Simulation summary

At the DD-PBE0 on HSE06 geometries level, the Vac_In defect in bixbyite indium sesquioxide (0 charge state, spin-1/2, at the In site with 6 O neighbors at an average distance of 2.19 Å, near-C2 symmetry) shows a total spin population on the In atoms of 0.00 electrons and a total spin population on the O atoms of 1.00 electrons.